Simulation summary

V₂MnO₂F₈ [C2/m], at 1 gigapascals; rev-vdW-DF2; net magnetic moment μ: 0.38 μ_B/atom
Co₄Ir₂MoTa [Amm2]; r²SCAN; E_form: -0.20 eV atom⁻¹
Cu₁₁Co [C2/m], under biaxial strain of +4.5% in the (010) plane; r²SCAN+rVV10; D(E) averaged from about 0.4 eV below to about 0.4 eV above E_F: 0.341 states/eV per atom; spin polarization near the Fermi level: -13.70 %; largest local magnetic moment (spin contribution): 1.935 Bohr magnetons
SnRb₂Sb₂ [Ibam]; HSE; calculated direct band gap: 1.324 eV; modulus of rigidity (Hill average): 6.26 GPa; polycrystalline Young's modulus (Hill): 16.45 GPa; Hill-averaged Poisson ratio: 0.314; polycrystalline longitudinal sound velocity: 2.397 km/s; shear sound speed (polycrystalline): 1.248 km/s
GaIn₃Ni₄Ba₂ [P-4m2]; DFT-LDA (remark: doubtful); D(E) averaged from about 0.2 eV below to about 0.2 eV above E_F: 0.802 states/eV per atom
Y2NiAl4Ge2 [I4/mmm], -3.6% biaxial strain in the (110) plane; PBEsol+DMFT; largest paramagnetic-state d-shell local moment at long times: 0.014 Bohr magnetons; maximum instantaneous local moment of a d shell: 0.948 Bohr magnetons; m*/m_band: 1.012
CdAu₂SiS₂Se₂ [C2]; mTASK; hole eff. mass (directional harmonic avg.): 0.742 m_e
Sb₄GaP₃As₂ [Cm]; PET-MAD-S 1.6 (machine-learned potential); B_0: 26 GPa
VNbI₆ [P-31m], uniaxial [11-20] strain of +0.75%; rev-vdW-DF2; net magnetic moment μ: 0.28 μ_B/atom
Fe₉O₁₀ [P-1]; r²SCAN (remark: not the ground state); average volume per atom: 10.0 Å³ per atom
Y5Mo2O12 [C2/m]; GGA-PBEsol; D(E) averaged from about 0.4 eV below to about 0.4 eV above E_F: 0.167 states/eV per atom; spin polarization near the Fermi level: 25.09 %; largest local magnetic moment (spin contribution): 0.185 Bohr magnetons
Kr [Fm-3m]; rVV10; modulus of rigidity (Hill average): 2.64 GPa; polycrystalline Young's modulus (Hill): 6.80 GPa; second-order elastic constant C11: 7.20 GPa; second-order elastic constant C12: 4.30 GPa; second-order elastic constant C44: 3.95 GPa
ZrNb₄STe₉ [Cm]; r²SCAN+rVV10; ρ_calc: 6.642 g/cm3; mean NN distance: 2.713 angstrom; unit-cell edge length a: 23.40 angstrom; b: 3.715 angstrom; unit-cell parameter c: 9.517 angstrom; β angle of the conventional unit cell: 96.69 degrees
Ga₇Ti [Fm-3m]; r²SCAN+D3(BJ)-ATM; D(E) averaged from about 0.2 eV below to about 0.2 eV above E_F: 0.489 states/eV per atom
NiUP₂ [P4/nmm], +1.5% (001) biaxial strain, out-of-plane dimension fixed; DFT-LDA; D(E) averaged from about 0.2 eV below to about 0.2 eV above E_F: 1.400 states/eV per atom; spin polarization near the Fermi level: 65.28 %; largest local magnetic moment (spin contribution): 1.002 Bohr magnetons
Re₈V [I4/mmm]; PET-OMAD-S (machine-learned potential); average volume per atom: 14.5 Å³ per atom